| Formula | Case | Method | Remark | Result |
|---|---|---|---|---|
| amorphous InGaZnO4 of low density (5.53 g/cm³) | O atom (neighbours Zn at 1.87 Å (which has 3 O), Zn at 2.02 Å (4 O), In at 2.13 Å (6 O); 2.38 Å from the defect) with the most spin in its sphere at interstitial H (charge 0; as H on metal; nearest metals Zn at 1.7 Å, Zn at 1.8 Å, Ga at 2.6 Å, Ga at 3.3 Å and Zn at 3.3 Å) | DFT (r2SCAN) | a learned potential made the glass; this form is never the stable one in HSE06 | ¹⁷O isotropic hfcc -52.0 MHz; principal value of A(¹⁷O) with the smallest magnitude -3.0 MHz; principal value of A(¹⁷O) with the second-largest magnitude -3.0 MHz; principal value of A(¹⁷O) with the largest magnitude -149 MHz |
| gaseous AlCl(OiPr) | name: chloro(isopropoxo)aluminium | ωB97M-V//ωB97X-D3(BJ) | - | aluminum 3s content of the orbital vacated by vertical electron removal 48 %; aluminum 3p content of the orbital vacated by vertical electron removal 25 %; chlorine 3p content of the orbital vacated by vertical electron removal 14 %; share of the vertical-ionization hole orbital not accounted for by the isolated atoms' occupied shells 6 %; rms radius of the orbital vacated by ionization without geometry relaxation 1.8 Å |